DFT results

Formula & Symmetry & Functional & low-frequency dielectric constant \\
\hline
LiBeBr3 & C2/m & r²SCAN+rVV10 & 7.9 \\